DFT results

cubic ZnS(110) with a ZrTe(101̄0) overlayer, coincidence cell 2
functional: r2SCAN+rVV10
d_min (film–substrate): 2.70 Å
interface dipole: -0.317 eV

Fm-3m CaF2(110) on P21/m PbTi3O7(100), fit 3
functional: r2SCAN+rVV10 with HSE06 band edges
VBO (CaF₂ − PbTi₃O₇): -3.67 eV
CBO (CaF₂ − PbTi₃O₇): 2.54 eV

P63/mmc AgCoO2(0001) on R-3c IrF3(0001)
functional: r2SCAN+rVV10
d_min (film–substrate): 2.00 Å
interface dipole: -3.28 eV

TaO₂(100)/CaO(100) stack
functional: r2SCAN+rVV10 with HSE06 band edges
remark: this method failed a lab check: a barrier's change between two metals on one substrate
barrier height Φ_Bn: 4.47 eV
barrier height Φ_Bp: 0.843 eV

MgSe₂(100) with a SnO₂(110) overlayer
functional: r2SCAN+rVV10
W_sep: 1.33 J m-2
d_min (film–substrate): 2.01 Å
interface dipole: 0.422 eV

interface of K₀.₅Ag₀.₅Ta₀.₇₅Nb₀.₂₅O₃ with PbZrO₃ on NdScO₃(001)
functional: a dielectric-dependent hybrid with spin–orbit coupling
VBO (K₀.₅Ag₀.₅Ta₀.₇₅Nb₀.₂₅O₃ − PbZrO₃): -0.645 eV
calculated bandgap of K₀.₅Ag₀.₅Ta₀.₇₅Nb₀.₂₅O₃: 3.21 eV
calculated bandgap of PbZrO₃: 3.32 eV

ScF₃(100) with a PbS(100) overlayer
functional: r2SCAN+rVV10
W_sep: 0.443 J m-2
d_min (film–substrate): 2.44 Å
interface dipole: -2.12 eV

orthorhombic CaSnO₃(010) with an InP(110) overlayer
functional: r2SCAN+rVV10
W_sep: 0.956 J m-2
d_min (film–substrate): 1.65 Å
interface dipole: 0.331 eV

Zr3P (space group P42/n), (211) surface
functional: r²SCAN
γ_surf: 1.87 J m-2

V₂ReCo (space group Fm3̄m)
functional: r²SCAN
average volume per atom: 13.0 Å³/atom

MoSi₂(101)/BeSe(110) stack
functional: r2SCAN+rVV10 with HSE06 band edges
remark: this method failed a lab check: a barrier's change between two metals on one substrate
barrier height Φ_Bn: 1.72 eV
barrier height Φ_Bp: 1.61 eV

Cu(111)/La₂Pd₂O₅(100) stack
functional: r2SCAN+rVV10 with HSE06 band edges
remark: this method failed a lab check: a barrier's change between two metals on one substrate
barrier height Φ_Bn: 0.668 eV
barrier height Φ_Bp: 2.19 eV

Sc₃MgO (space group Pm3̄m), partner: Mg(0001)
functional: r²SCAN
W_adh with Mg(0001) (DFT, r²SCAN): 1.97 J m-2
W_ad/W_coh with Mg(0001) (r2SCAN): 1.61

TaON(100) with a LiCl(100) overlayer
functional: r2SCAN+rVV10
W_sep: 0.643 J m-2
d_min (film–substrate): 1.92 Å
interface dipole: -1.18 eV

TlSrInO₄ (space group P2₁/m)
functional: r²SCAN
ρ: 8.04 g cm⁻³
ΔE vs. competing phases: 6 meV/atom
E_coh: 4.38 eV/atom

P42/mnm GeO2(101) on P312 SrGeTeO6(11-20), fit 2
functional: r2SCAN+rVV10
W_sep: 1.44 J m-2
d_min (film–substrate): 1.81 Å
interface dipole: 0.717 eV

film of WO₃(001) on SrSb₂O₆(101̄2)
functional: r2SCAN+rVV10 with HSE06 band edges
VBO (WO₃ − SrSb₂O₆): -0.162 eV
CBO (WO₃ − SrSb₂O₆): -3.35 eV

NH₄NaLi₂Lu₃Be₂F₁₇ (space group R3)
functional: an optimally tuned hybrid (PBE-based)
tuned SR EXX fraction: 47.1 %
spread of the WF selected for tuning: 0.61 Å²

NbP (space group P-6m2), partner: Cu(111), face: (0 0 1)
functional: r²SCAN
W_adh with Cu(111) (DFT, r²SCAN): 3.68 J m-2
W_ad/W_coh with Cu(111) (r2SCAN): 1.17

Ge(100) with an Os(101̄0) overlayer
functional: r2SCAN+rVV10
d_min (film–substrate): 2.43 Å
interface dipole: 0.889 eV

K₂HgO₂(110) with a MgBr₂(0001) overlayer, coincidence cell 2
functional: r2SCAN+rVV10
W_sep: 0.196 J m-2
d_min (film–substrate): 3.42 Å
interface dipole: -0.0393 eV

Ni(111) on LiTaO3(11−20) (lithium niobate structure)
functional: r2SCAN+rVV10
vertical distance across the interface: 1.45 Å

F-43m InP(110) on Fm-3m PbS(110), fit 2
functional: r2SCAN+rVV10
W_sep: 1.03 J m-2
d_min (film–substrate): 2.57 Å
interface dipole: 0.732 eV

hexagonal Co(0001)/GaP(111)A stack, coincidence cell 2
functional: r2SCAN+rVV10 with HSE06 band edges
remark: this method failed a lab check: a barrier's change between two metals on one substrate
barrier height Φ_Bn: 1.65 eV
barrier height Φ_Bp: 0.567 eV

YPO₄(100) with a SrF₂(111) overlayer
functional: r2SCAN+rVV10
W_sep: 0.961 J m-2
d_min (film–substrate): 2.13 Å
interface dipole: 0.0688 eV

MnPt(110)/SrV₂O₆(100) stack
functional: r2SCAN+rVV10 with HSE06 band edges
remark: this method failed a lab check: a barrier's change between two metals on one substrate
barrier height Φ_Bn: 0.580 eV
barrier height Φ_Bp: 3.63 eV

In(001)/MgSb₂O₆(100) stack
functional: r2SCAN+rVV10 with HSE06 band edges
remark: this method failed a lab check: a barrier's change between two metals on one substrate
barrier height Φ_Bn: 0.0736 eV
barrier height Φ_Bp: 3.20 eV

film of NaInSe₂(101̄4) on NaInS₂(101̄4)
functional: r2SCAN+rVV10 with HSE06 band edges
VBO (NaInSe₂ − NaInS₂): 0.424 eV
CBO (NaInSe₂ − NaInS₂): -0.599 eV

orthorhombic strontium metaplumbate (space group Pnma), (001) surface
functional: G0W0 from r2SCAN, with the vacuum from r2SCAN
E_vac − E_VBM at the G0W0 level: 6.84 eV
electron affinity from one-shot GW: 5.26 eV

AgBr(100) with a GaAs(100) overlayer
functional: r2SCAN+rVV10
W_sep: 0.843 J m-2
d_min (film–substrate): 2.63 Å
interface dipole: 0.509 eV

Pmc21 InGaN2(100) [wurtzite (11-20)] on P42/nmc HfO2(001)
functional: r2SCAN+rVV10
W_sep: 1.67 J m-2
d_min (film–substrate): 1.86 Å
interface dipole: -0.260 eV

In₃ClF₂ (space group P4/nmm)
functional: r2SCAN+rVV10
net magnetic moment μ: 0.00 μB per atom